Simulation summary

ThNi (space group Pnma), (111) surface plane, NM calculation | PBE | work function: 3.59 eV
CaRhF₆ (space group R3̄) | r²SCAN | formation energy: -2.67 eV per atom
GaSe with Be impurities at 10^18.5 cm⁻³, grown at 900 °C under conditions corresponding to 0.7 on a scale from anion-poor (0) to anion-rich (1) | r2SCAN | log10 of the holes per cm³: 17.44 | acceptor level: 0.178 eV | log10 of the compensating charge per cm³: 15.44 | supersaturation: 0.0694 eV
BaCaPt (space group P4/nmm) | r2SCAN+rVV10 | net magnetic moment: 0.00 μB per atom